DFT results

SiGe (F-43m) with Be on 3.12% of the Ge sites (7.3×10²⁰ cm⁻³), ordered alloy, periodic array of neutral dopants, at the undoped r2SCAN lattice, no spin-orbit coupling
functional: LAK on r²SCAN geometries
remark: the same calculation in HSE06 missed its lab check
optical (conductivity) effective mass of holes: 0.370 m₀
bare plasma energy: 2.34 eV

AlP (F-43m) with Mg on 1.56% of the Al sites (3.8×10²⁰ cm⁻³), periodic array of neutral dopants, at the undoped r2SCAN lattice, no spin-orbit coupling
functional: TASK on r²SCAN geometries
remark: the same calculation in HSE06 missed its lab check
optical (conductivity) effective mass of holes: 0.729 m₀
bare plasma energy: 0.848 eV

AlSb (F-43m) at a substitutional Si doping level of 2.7×10²⁰ cm⁻³ (Sb-site dopant fraction x = 1.56%), periodic array of neutral dopants, at the undoped r2SCAN+rVV10 lattice, no spin-orbit coupling
functional: TASK on r²SCAN geometries
remark: the same calculation in HSE06 missed its lab check
optical (conductivity) effective mass of holes: 0.400 m₀
bare plasma energy: 0.960 eV

Si3Ge:Zn (P-4m2, [Zn] = 7.5×10²⁰ cm⁻³, 6.25% of Ge sites), ordered alloy, periodic array of neutral dopants, at the undoped r2SCAN lattice, no spin-orbit coupling
functional: HSE06 on r²SCAN geometries
remark: this method missed its lab check; the band is ill-defined at some k-points
optical (conductivity) effective mass of holes: 0.396 m₀
bare plasma energy: 2.29 eV

AlSb (F-43m) at a substitutional Cd doping level of 5.4×10²⁰ cm⁻³ (Al-site dopant fraction x = 3.12%), periodic array of neutral dopants, at the undoped r2SCAN+rVV10 lattice, no spin-orbit coupling
functional: LAK on r²SCAN geometries
remark: the same calculation in HSE06 missed its lab check
optical (conductivity) effective mass of holes: 0.434 m₀
bare plasma energy: 1.30 eV

AlSb (F-43m) at 6.25% Be occupancy of the Al site (1.1×10²¹ Be atoms per cm³), periodic array of neutral dopants, at the undoped r2SCAN+rVV10 lattice, no spin-orbit coupling
functional: LAK on r²SCAN geometries
remark: the same calculation in HSE06 missed its lab check
optical (conductivity) effective mass of holes: 0.442 m₀
bare plasma energy: 1.83 eV

AlSb (F-43m) with C on 1.56% of the Sb sites (2.7×10²⁰ cm⁻³), periodic array of neutral dopants, at the undoped r2SCAN+rVV10 lattice, no spin-orbit coupling
functional: TASK on r²SCAN geometries
remark: the same calculation in HSE06 missed its lab check
optical (conductivity) effective mass of holes: 0.404 m₀
bare plasma energy: 0.956 eV